Computed values

| Formula | Space group | System | Method | Remark | Result |
|---|---|---|---|---|---|
| Sr3Cu2Si3 | Amm2, no. 38 | - | PBEsol | - | computed band gap 0.00 eV |
| CoNb3S6 | P6322 | (0001) surface | r2SCAN | - | work function 4.66 eV |
| In3VO6 | Ia-3 | temperature: 300 | r2SCAN+U | without scattering by spins | lattice thermal conductivity in its best direction at 300 K by the Boltzmann equation in r2SCAN+U 2.06 W/(m K); mean lattice thermal conductivity with one isotope of each element at 300 K by the Boltzmann equation in r2SCAN+U 2.08 W/(m K); lattice thermal conductivity along a at 300 K by the Boltzmann equation in r2SCAN+U 2.06 W/(m K); lattice thermal conductivity along b at 300 K by the Boltzmann equation in r2SCAN+U 2.06 W/(m K); lattice thermal conductivity along c at 300 K by the Boltzmann equation in r2SCAN+U 2.06 W/(m K) |
| PdSnS | P2_13, no. 198 | - | r2SCAN with the gap of HSE06, with independent particles | - | film's extinction coefficient k at 248 nm 2.13; film's refractive index n at 248 nm 1.76 |